Calculated properties

ZrIrCoZn (F-43m, No. 216), (110) surface, 10.8 Å thick | HSE06 hybrid DFT | density of states N(E) averaged over approximately E_F ± 0.2 eV 0.499 states/eV per atom
Mo3CrC4 (Imm2, No. 44), (100) surface, 5.7 Å thick | BLYP | density of states N(E) averaged over approximately E_F ± 0.2 eV 0.611 states/eV per atom
Sr3Zn3Ga (P-1, No. 2), (110) surface, 8.4 Å thick | rev-vdW-DF2 | density of states N(E) averaged over approximately E_F ± 0.2 eV 0.750 states/eV per atom
Ca2Pt2GaSn3 (Cm, No. 8), (010) surface, 8.7 Å thick | HSE06 hybrid DFT | density of states N(E) averaged over approximately E_F ± 0.2 eV 0.327 states/eV per atom
NbPt, film with its surfaces parallel to the (100) planes, about 9 Å thick, with tantalum in place of the outermost niobium | LDA (VWN) | density of states N(E) averaged over approximately E_F ± 0.2 eV 1.021 states/eV per atom
Ti4CoCu3 (I4mm, No. 107), (100) surface, 6.4 Å thick | r2SCAN+rVV10 | density of states N(E) averaged over approximately E_F ± 0.2 eV 0.831 states/eV per atom
La2SbO2 (I4/mmm), (101) surface, 7.7 Å film | DFT (PBEsol) (remark: doubtful: the cells may differ in a second way, such as a distortion that only some of them made, so their differences needn't come from the stated change) | density of states N(E) averaged over approximately E_F ± 0.2 eV 0.260 states/eV per atom
copper (R-3m, No. 166), (10-11) surface, 10.8 Å thick | HSE06 hybrid DFT | density of states N(E) averaged over approximately E_F ± 0.2 eV 0.231 states/eV per atom
Ni3Ti-type TiPt3, (0001) surface, 6.7 Å thick | r2SCAN+D3(BJ)-ATM+SOC | density of states N(E) averaged over approximately E_F ± 0.2 eV 0.685 states/eV per atom
Sc2IrCo (Fm-3m), (110) surface, 4.4 Å film | DFT (PBEsol) (remark: doubtful: the cells may be in different spin or electronic states, so their differences needn't come from the stated change) | density of states N(E) averaged over approximately E_F ± 0.2 eV 0.646 states/eV per atom
ZrPtIn (F-43m), (110) surface, 9.0 Å film | r2SCAN meta-GGA | density of states N(E) averaged over approximately E_F ± 0.2 eV 1.039 states/eV per atom
Mn6FeCo5 (Immm, No. 71), (001) surface, 11.9 Å thick | vdW-DF-C09 | density of states N(E) averaged over approximately E_F ± 0.2 eV 1.116 states/eV per atom | spin polarization P close to the Fermi level 42.97 % | largest local spin magnetic moment μ_spin 3.203 μB